| formula | space group | method | E_form [eV per atom] |
|---|---|---|---|
| Rb2CrCl5·H2O | Pnma | r²SCAN+U | -1.69 |
| AgPaSe₃ | C2/m | r²SCAN+rVV10 | -1.06 |
| ScFeRuSi₂ | I4̄m2 | r²SCAN | -0.66 |
| LaMgCo | P6̄2m | r²SCAN | 0.07 |
| Sr₃GaN₃ | Pnma | r²SCAN | -0.72 |
| LaAsO₃ | R3̄m | r²SCAN+rVV10 | -2.52 |
| Bi₂ZnCoO₆ | R3 | r²SCAN+U | -1.27 |
| C₁₅H₂₀Cl₂SiZr | P1̄ | r²SCAN+rVV10 | -0.26 |
| CsLiI₂ | Cmc2₁ | r²SCAN+rVV10 | -1.58 |
| Sr₄CuGa₃ | Pmm2 | r²SCAN | -0.36 |
| Hf₃O | P6₃22 | r²SCAN | -1.45 |
| Gd₂CuZnAs₂O₂ | P4̄m2 | r²SCAN | -1.94 |
| CeMgCl₆ | C2/m | r²SCAN+rVV10 | -2.22 |
| Sc₃NiGa₃Si₂ | P6̄2m | r²SCAN | -0.71 |
| V₁₂RhAl₃ | Pmmm | r²SCAN | -0.23 |
| Ba2Pd3As | Pmm2 | r²SCAN | -0.76 |
| Mg₂CuZn₃ | R3̄m | r²SCAN | -0.20 |
| InAlSeS₂ | Cmc2₁ | r²SCAN+rVV10 | -0.95 |
| NbCrSi | P6̄2m | r²SCAN | -0.46 |
| LaNiF₅ | C2/c | r²SCAN+U | -3.47 |
| CaMgMnCl₆ | P4₂nm | r²SCAN+U | -2.14 |
| Pt2RhIn | P4/mmm | r²SCAN | -0.36 |
| In₃Sn₂ | Immm | r²SCAN | 0.09 |
| K₂LiInBr₆ | P2₁/c | r²SCAN+rVV10 | -1.56 |
| Au₂ZnGa | P4/mmm | r²SCAN | -0.12 |
| LiTlSeO4 | P63 | r²SCAN | -1.24 |
| Ba₂Pt₂In | Immm | r²SCAN | -0.79 |
| HfZrNi | Fmmm | r²SCAN | -0.32 |
| V₁₅Mn | Cmmm | r²SCAN | -0.02 |
| Sr₂Ir₄Ge₃As | P4̄m2 | r²SCAN | -0.67 |
| SrNiP | Cmce | r²SCAN | -1.00 |
| Ho₃Cu₄Sn₄ | Immm | r²SCAN | -0.56 |